compound & system & method & remark & energy of the final state relative to the neutral dangling bond alone and H2O in the gas [eV] \\
\hline
SiO$_{2}$ on strained Si$_{0.5}$Ge$_{0.5}$(001), lattice-matched in-plane to Si & Si dangling bond (backed by two Si and one Ge, a model of the Pb1 centre) near the interface, 1.0 Å into the Si0.5Ge0.5 from interface 1, total charge 0, reaction: Si• + H2O → Si-OH + H & HISS & one path at one site in one model; the bonds that change differ from those named; the released atom ends up bonded, not free; an end point may not be fully relaxed; the products have a lower arrangement; the end differs between HSE06 and r2SCAN; not checked against measurements & 0.36 \\